According to MACE-MPA-0 (machine-learned potential), RbAgNa$_2$SeS (#44) (remark: without LO-TO splitting) has a highest phonon wavenumber at q = 0 (without LO–TO splitting) of 246 cm-1. At the HSE06 level, TiSi2-type RuAl$_2$ (-2% (001) biaxial strain) shows a cell volume per atom of 13 Å^3/atom. According to LDA, GaSbSSe$_2$ (#156) has a calculated E$_{gap}$ of 0.0 eV. According to GGA-PBEsol, LiIBr₂ (P6₃/mmc) (remark: doubtful) has a static dielectric constant κ of 12. At the r²SCAN+D3(BJ) level, CaAg$_2$GeS$_4$ (#23) (ε_[100] = +0.75%, uniaxial) shows a strain energy of 0.210 meV per atom and a uniaxial tensile stress (negative in compression) of 0.417 GPa. At the WC level, ZrNb2C2 (Immm) (remark: doubtful: it includes the strain energy of another functional's geometry) shows an E$_{form}$ of -0.7 eV atom⁻¹. At the HSE06 level, Ge$_4$CuSSe$_4$ (#160) shows a D(E) averaged from about 0.2 eV below to about 0.2 eV above E$_F$ of 0.229 states/eV per atom. At the GGA-PBEsol level, LaAlSi (P-6m2) shows a D(E) averaged from about 0.2 eV below to about 0.2 eV above E$_F$ of 0.204 states/eV per atom. According to GGA-PBEsol, MgTaPd6 (P4/mmm) has a cell volume per atom of 15 Å^3/atom. According to GGA-PBEsol, SrRhCoP$_2$ (#119) has a minimum optical phonon frequency ω$_{min}$ at the Γ point (imaginary modes negative) of 108.7 cm-1. According to HSE06, CaAuZn$_2$Si (#107) (ε_[100] = -1.2%, uniaxial) (remark: without LO-TO splitting) has a highest phonon wavenumber at q = 0 (without LO–TO splitting) of 334 cm-1. At the BLYP level, BaZnGa (#44) shows a D(E) averaged from about 0.2 eV below to about 0.2 eV above E$_F$ of 0.557 states/eV per atom. According to HSE06, Sn$_7$C (#215) (strained +4.5% in shear between [001] and [110]) has a calculated E$_{gap}$ of 0.0 eV. At the HSE06 level, Al$_5$N$_2$As$_3$ (#160) shows a cell volume per atom of 17 Å^3/atom. At the LAK level, SrRuSn$_3$ (#107) shows a D(E) averaged from about 0.2 eV below to about 0.2 eV above E$_F$ of 0.688 states/eV per atom. According to GGA-PBEsol, VWNbRu (F-43m) (remark: doubtful) has an avg. Fermi velocity v$_F$ of 2.808 10⁵ m/s.